First-principles data

CrB-type NiB; r2SCAN+rVV10; electronic DOS in a window of about ±0.2 eV centered on the Fermi energy: 0.266 states/eV per atom; mean magnitude of the group velocity on the Fermi surface: 4.867 10⁵ m/s
tetragonal TiNbZn$_{2}$ intermetallic (#123), uniaxial strain ∥ [100]: -2%; GGA-PBEsol; electronic DOS in a window of about ±0.2 eV centered on the Fermi energy: 0.687 states/eV per atom; mean magnitude of the group velocity on the Fermi surface: 3.857 10⁵ m/s; energy difference ΔE with respect to the unstrained lattice: 2.290 meV atom⁻¹; uniaxial stress σ (positive in tension): -2.375 GPa
cubic V$_{2}$CrFe intermetallic (#225); WC; electronic DOS in a window of about ±0.2 eV centered on the Fermi energy: 0.492 states/eV per atom; mean magnitude of the group velocity on the Fermi surface: 2.776 10⁵ m/s
trigonal VW$_{2}$ intermetallic (#164); LDA+SOC; electronic DOS in a window of about ±0.2 eV centered on the Fermi energy: 0.508 states/eV per atom; mean magnitude of the group velocity on the Fermi surface: 6.172 10⁵ m/s
monoclinic MoNbCN (#11); GGA-PBEsol; electronic DOS in a window of about ±0.2 eV centered on the Fermi energy: 0.443 states/eV per atom; shear modulus (VRH average): 138.0 GPa; modulus of elasticity (Hill average): 353.8 GPa; Poisson's ratio ν$_{H}$ in the Hill approximation: 0.282; v$_{L}$ (polycrystal): 7.337 km/s; polycrystalline transverse sound velocity: 4.042 km/s
orthorhombic zirconium boride (Zr$_{3}$B$_{4}$) (#71), same cell size and shape as Ti$_{3}$B$_{4}$; r²SCAN; electronic DOS in a window of about ±0.2 eV centered on the Fermi energy: 0.370 states/eV per atom
orthorhombic manganese silicide (Mn$_{5}$Si) (#65), pressure: 4 GPa; AM05; electronic DOS in a window of about ±0.2 eV centered on the Fermi energy: 1.224 states/eV per atom; electron spin polarization in an energy window around E$_{F}$: 43.06 %; highest spin moment of any atom: 2.119 Bohr magnetons
NbWCr2 (Fm-3m); r²SCAN; electronic DOS in a window of about ±0.2 eV centered on the Fermi energy: 0.625 states/eV per atom; mean magnitude of the group velocity on the Fermi surface: 5.060 10⁵ m/s; shear modulus (VRH average): 102.2 GPa; modulus of elasticity (Hill average): 271.0 GPa; stiffness matrix element C11: 472.0 GPa; stiffness matrix element C12: 154.7 GPa
Ta2Si (I4/mcm), -1.2% uniaxial strain along [100]; r²SCAN; electronic DOS in a window of about ±0.2 eV centered on the Fermi energy: 0.498 states/eV per atom; energy difference ΔE with respect to the unstrained lattice: 1.857 meV atom⁻¹; uniaxial stress σ (positive in tension): -3.013 GPa
LaAuAlSi2 (I4mm, No. 107); GGA-PBEsol; electronic DOS in a window of about ±0.2 eV centered on the Fermi energy: 0.262 states/eV per atom; direction-averaged ω$_{p}$: 4.913 eV; ab-plane unscreened plasma frequency: 5.582 eV; c-axis unscreened plasma energy: 3.179 eV; product of resistivity and electron mean free path, averaged over directions: 17.04 10⁻¹⁶ Ω m²; ab-plane ρ × λ: 13.51 10⁻¹⁶ Ω m²
tetragonal Ta$_{5}$Pd$_{2}$ intermetallic (#139), biaxial ε$_{∥}$ = +1.6%, (001) plane; HSE; electronic DOS in a window of about ±0.2 eV centered on the Fermi energy: 0.718 states/eV per atom; energy difference ΔE with respect to the unstrained lattice: 8.223 meV atom⁻¹; mean in-plane stress (negative in compression): 4.402 GPa
SrGa2Bi (P4/mmm), on the lattice of SrSn2Bi; HSE; electronic DOS in a window of about ±0.2 eV centered on the Fermi energy: 0.326 states/eV per atom
TaNbW6 (Cmmm); GGA-PBEsol; electronic DOS in a window of about ±0.2 eV centered on the Fermi energy: 0.396 states/eV per atom; shear modulus (VRH average): 131.0 GPa; modulus of elasticity (Hill average): 341.7 GPa; Poisson's ratio ν$_{H}$ in the Hill approximation: 0.304; v$_{L}$ (polycrystal): 5.114 km/s; polycrystalline transverse sound velocity: 2.714 km/s
trigonal Mo$_{3}$S$_{2}$Se$_{4}$ (#164); BEEF-vdW; electronic DOS in a window of about ±0.2 eV centered on the Fermi energy: 0.449 states/eV per atom
tetragonal K$_{2}$WOCl$_{5}$ (#107); HSEsol; electronic DOS in a window of about ±0.2 eV centered on the Fermi energy: 0.352 states/eV per atom
PdAu2InSb2 (P-4m2); r²SCAN; electronic DOS in a window of about ±0.2 eV centered on the Fermi energy: 0.457 states/eV per atom; direction-averaged ω$_{p}$: 4.399 eV; ab-plane unscreened plasma frequency: 4.507 eV; c-axis unscreened plasma energy: 4.174 eV; product of resistivity and electron mean free path, averaged over directions: 17.30 10⁻¹⁶ Ω m²; ab-plane ρ × λ: 16.35 10⁻¹⁶ Ω m²
Ti2NiAu (P4mm), +2.4% biaxial strain in the (100) plane, other dimensions held; GGA-PBEsol; electronic DOS in a window of about ±0.2 eV centered on the Fermi energy: 0.791 states/eV per atom; mean magnitude of the group velocity on the Fermi surface: 2.788 10⁵ m/s; energy difference ΔE with respect to the unstrained lattice: 17.59 meV atom⁻¹; mean in-plane stress (negative in compression): 7.498 GPa
α-ThSi2-type LaGe$_{2}$, uniaxial strain ∥ [001]: +1.5%; HSEsol (remark: doubtful); electronic DOS in a window of about ±0.2 eV centered on the Fermi energy: 0.281 states/eV per atom
SiGe (R3), at 7.5 GPa; GAM; electronic DOS in a window of about ±0.2 eV centered on the Fermi energy: 0.106 states/eV per atom
Hf3Mn2Pd (P4/mmm); vdW-DF-C09; electronic DOS in a window of about ±0.2 eV centered on the Fermi energy: 0.546 states/eV per atom
Al4P3Sb (R3m), +1.2% uniaxial strain along [0001]; GGA-PBEsol; electronic DOS in a window of about ±0.2 eV centered on the Fermi energy: 0.062 states/eV per atom; energy difference ΔE with respect to the unstrained lattice: 1.272 meV atom⁻¹; uniaxial stress σ (positive in tension): 1.527 GPa
hexagonal Ti$_{6}$BAs$_{2}$ (#189), same cell size and shape as Ti$_{6}$BP$_{2}$; r2SCAN+rVV10; electronic DOS in a window of about ±0.2 eV centered on the Fermi energy: 0.345 states/eV per atom
orthorhombic ordered HfIn$_{0.5}$Ga$_{0.5}$ (#38); GGA-PBEsol; electronic DOS in a window of about ±0.2 eV centered on the Fermi energy: 0.553 states/eV per atom; mean magnitude of the group velocity on the Fermi surface: 5.515 10⁵ m/s; shear modulus (VRH average): 54.68 GPa; modulus of elasticity (Hill average): 141.8 GPa; direction-averaged ω$_{p}$: 4.950 eV; product of resistivity and electron mean free path, averaged over directions: 12.11 10⁻¹⁶ Ω m²
V2BC (Amm2); r2SCAN+rVV10; electronic DOS in a window of about ±0.2 eV centered on the Fermi energy: 0.482 states/eV per atom; mean magnitude of the group velocity on the Fermi surface: 4.201 10⁵ m/s